{"formula": "ordered Sn0.25Si0.25Ge0.5", "sg": "P3m1", "case": "P3m1 site ordering, fraction of unlike pairs = 75%", "xc": "GFN1-xTB (tight binding)", "ΔE relative to the P31m configuration [meV/atom]": -21.37}